Computed values

ordered PdSi0.25Ge0.75 (P21/m), at 6 GPa by DFT (LDA) -> DOS near EF (about ±0.4 eV) 0.269 states/eV per atom